{"formula": "tetragonal Al₄OsTb₂Si₂", "sg": "I4/mmm", "xc": "r2SCAN meta-GGA", "density [g/cm³]": 6.52, "energy above competing phases [meV/atom]": 12, "states at Fermi level [per eV per atom]": 0.37}